Computed values

gas-phase dissociative electron attachment e⁻ + SbCl2(NEtMe) → SbCl(NEtMe)⁻ + Cl; B2GP-PLYP-D3(BJ)//ωB97X-D3(BJ) (remark: not checked against measurements); Eth (thermochemical, 0 K): 1.97 eV